| compound | system | method | remark | standard Gibbs energy difference (products − reactants) at 25 °C [kJ mol⁻¹] |
|---|---|---|---|---|
| aqueous conversion of [Pb(NH3)3(H2O)2]²⁺ (roughly square pyramidal, singlet) to [Pb(NH3)3]²⁺ (trigonal pyramidal, singlet) | balanced with H2O(l) | LC-ωPBE-D3(BJ)/SMD//B3LYP-D4 with no outer waters | not checked against measurements | -12.3 |
| aqueous conversion of [Mn(C2H3N3)(H2O)5]²⁺ (octahedral, sextet, ligand bound by 1 ring N, protonated at ring N) to [Mn(C2H3N3)(H2O)6]²⁺ (pentagonal bipyramidal, sextet, ligand bound by 1 ring N, protonated at ring N) | balanced by liquid water; ligand, in any protonation state: 1,2,4-triazole | ωB97M-V/SMD//B3LYP-D4 with no outer waters | not checked against measurements | 22.6 |
| aqueous conversion of [Si(C7H4O3)(OH)3]⁻ (trigonal bipyramidal, singlet, ligand bound by 1 carboxyl O and 1 phenolic O) to [Si(C7H5O3)(OH)4]⁻ (trigonal bipyramidal, singlet, ligand bound by 1 phenolic O, protonated at carboxyl O) | balanced by liquid water; ligand, in any protonation state: salicylate | r2SCAN-D4/SMD//B3LYP-D4 with no outer waters | not checked against measurements | 24.1 |
| aqueous conversion of [Cu(HSO4)(H2O)3] (distorted seesaw, singlet, ligand bound by 1 sulfuryl O, protonated at sulfuryl O) to [Cu(HSO4)(H2O)] (linear, singlet, ligand bound by 1 sulfuryl O, protonated at sulfuryl O) | balanced by liquid water; ligand, in any protonation state: sulfate | r2SCAN-D4/SMD//B3LYP-D4 with no outer waters | not checked against measurements | 10.9 |
| the aqueous conversion of [Co(CH2N5)(H2O)5]²⁺ (octahedral, quintet, ligand bound by 1 ring N) to [Co(CH3N5)(OH)(H2O)4]²⁺ (octahedral, singlet, ligand bound by 1 ring N, protonated at ring N) | balanced by liquid water; ligand, in any protonation state: 5-aminotetrazolate | ωB97M-V/SMD//B3LYP-D4 with no outer waters | not checked against measurements; a ligand is largely a radical, so the oxidation state is only formal | 42.6 |
| the aqueous conversion of [MnF(OH)(H2O)4] (octahedral, sextet) to [MnF(OH)(H2O)3] (trigonal bipyramidal, sextet) | balanced by liquid water | PBE0-D3(BJ)/SMD//B3LYP-D4 with no outer waters | not checked against measurements | -10.1 |
| the aqueous conversion of [Ti(C6H6NO6)(OH)(H2O)] (octahedral, singlet, ligand bound by 1 amine N and 3 carboxyl O) to [Ti(C6H7NO6)(OH)2] (octahedral, singlet, ligand bound by 1 amine N and 3 carboxyl O, protonated at carboxyl O) | balanced by liquid water; ligand, in any protonation state: nitrilotriacetate | ωB97M-V/SMD//B3LYP-D4 with 12 explicit outer waters and a learned potential's vibrations | not checked against measurements; unsure by about 10 kJ/mol | 11.0 |
| aqueous conversion of [VOF(H2O)4]⁺ (distorted octahedral, doublet) to [VOF(H2O)3]⁺ (square pyramidal, doublet) | balanced with H2O(l) | PBE0-D3(BJ)/SMD//B3LYP-D4 with no outer waters | not checked against measurements | 4.7 |
| aqueous conversion of [ZrF(OH)2(H2O)4]⁺ (pentagonal bipyramidal, singlet) to [ZrF(OH)2(H2O)5]⁺ (dodecahedral, singlet) | balanced with H2O(l) | r2SCAN-D4/SMD//B3LYP-D4 with no outer waters | not checked against measurements | 20.3 |
| aqueous conversion of [Ga(C6H4O2)2(H2O)]⁻ (trigonal bipyramidal, singlet, ligand bound by 4 phenolic O) to [Ga(C6H4O2)2]⁻ (tetrahedral, singlet, ligand bound by 4 phenolic O) | balanced by liquid water; ligand, in any protonation state: catecholate | ωB97M-V/SMD//B3LYP-D4 with no outer waters | not checked against measurements | 1.3 |
| aqueous conversion of [In(C3H2O4)(OH)(H2O)3] (octahedral, singlet, ligand bound by 2 carboxyl O) to [In(C3H2O4)(OH)(H2O)4] (octahedral, singlet, ligand bound by 1 carboxyl O) | balanced by liquid water; ligand, in any protonation state: malonate | r2SCAN-D4/SMD//B3LYP-D4 with no outer waters | not checked against measurements | 23.5 |
| aqueous conversion of [Hf(C4H3O6)(OH)(H2O)3] (capped octahedral, singlet, ligand bound by 1 alcohol O and 2 carboxyl O, protonated at alcohol O) to [Hf(C4H4O6)(OH)2(H2O)] (octahedral, singlet, ligand bound by 1 alcohol OH and 2 carboxyl O, protonated at alcohol O and coordinated alcohol O) | balanced by liquid water; ligand, in any protonation state: L-tartrate | ωB97M-V/SMD//B3LYP-D4 with no outer waters | not checked against measurements | 0.5 |